First-principles data

compound, symmetry, system, theory, remark, result
monoclinic HfO2, P21/c, "Si on Hf's site next to Sr on Hf's site, charge -1, spin 1/2, about C1 symmetry, nucleus: Hf with 7 O at 2.01 to 2.33 Å, 2.1 Å from the atom with the most spin", r2SCAN on HSE06 geometries, this charge is never the stable one, net spin within the atom's Voronoi cell -0.002 electrons
SiO2, P41212, "cleavage along the (001) plane, α-cristobalite structure, cut between atomic planes 0.79 Å apart, with O outermost on both sides, reconstructed in a cell of 4.97 × 9.94 Å", r2SCAN+rVV10 on r2SCAN geometries, "not checked against measurements; may depend on the slab's thickness; the slab may have begun to change phase, so it may depend on the thickness", work of cleavage into two relaxed surfaces with the energetically most favourable structure found at the r2SCAN level 1.791 J/m²